Crystal & Space group & Method & Remark & Energy of mixing ΔE$_{mix}$ (reference states: ZnTe and ZnO, both in space group F-43m) [meV per atom] \\
\hline
Zn$_4$Te$_3$O & P-43m & r2SCAN & doubtful: it includes the strain energy of another functional's geometry & 212.3 \\